Q: What does PBEsol give for substitutional iron on the nickel site (FeNi) in CoNiSi [No. 216] (1 in 8)?
A: The lattice parameter a is 5.299 Å, the average bond length at the dopant site (8 nearest neighbors) is 2.282 Å and the lattice volume change on a per-atom basis is 0.011 %.

Q: What does PBE give for substitutional vanadium on the platinum site (site 1 of 3) in a sheet of ordered PtS0.25Se1.75 (1 in 8)?
A: The net μ_spin per cell is 1 μB and the highest spin magnetic moment among all atomic sites is 0.956 μB.

Task: estimate the PBE result for the NbCr3C4 (100) surface [No. 12] (14.4 Å film).
Answer: work function φ 3.93 eV

Q: What does PBE give for the YNi2B2C (100) surface [No. 139] (3.5 Å film)?
A: The DOS within ~0.2 eV of EF is 0.512 states/eV per atom.

Task: estimate the rev-vdW-DF2 result for a sheet of FeCoP2S6 [C2] (2 layers).
Answer: mean nearest-neighbour distance 2.111 Å, vertical distance between the top and bottom atoms 9.523 Å and average interlayer distance d 6.276 Å

Task: estimate the PBEsol result for K3Mg2CdF9 [No. 164].
Answer: electron effective mass m* 0.58 m_e

Q: What does PBE give for YOH [No. 129]?
A: The mean atomic volume is 12.6 Å3/atom.

Task: estimate the LDA result for a neutral W vacancy in NbWS3Te [P3m1] (under +0.8% of biaxial strain in the (0001) plane (on the ordered crystal's own axes), 24-atom cell).
Answer: DOS within ~0.4 eV of EF 0.580 states/eV per atom

Q: What does SevenNet-l3i5 (machine-learned potential) give for substitutional antimony on the nitrogen site (SbN) in h-ScN [No. 194] (1 in 16)?
A: The energy of substitution is 6.73 eV.

Q: What does PBEsol give for the delta-HfN (001) surface (6.8 Å film)?
A: The mean nearest-neighbour distance is 2.190 Å, the z_max − z_min of the slab's atomic positions is 4.680 Å and the minimum interatomic distance is 2.122 Å.

Q: What does HSE06 give for a (010)-oriented slab of SrCl2 (about 13 Å thick, with F for the outermost Cl)?
A: The theoretical VBM–CBM gap is 6.31 eV.

Task: estimate the PBEsol result for the (11-20) surface of CaBaS2 [R-3m] (4.2 Å film).
Answer: surface energy 0.61 J/m2

Task: estimate the PBEsol result for the Si2CGe (11-20) surface [No. 156] (3.4 Å film).
Answer: surface energy 0.52 J/m2

Task: estimate the r2SCAN result for the LaNi2Si (11-20) surface [No. 166] (6.0 Å film).
Answer: work function φ 3.60 eV

Q: What does PBE+D3(BJ) give for a neutral S-on-Se antisite (site 3 of 3) in WMo3Se3S3Te2 [Pm] (24-atom cell, from the pure elements)?
A: The formation enthalpy is -0.39 eV.

Task: estimate the HSE06 result for MgSc2GeO6 [P21/c].
Answer: theoretical smallest direct gap 6.365 eV